First-principles data

Hf6CN [#149]; HSE06 (remark: doubtful: it includes the strain energy of another functional's geometry); energy relative to the composition-weighted average of Hf3N and Hf3C in their P6322 forms: -2.141 meV per atom